r2SCAN gives Sr₃Sn₄ intermetallic in Cmcm a calculated band gap of 0.00 eV.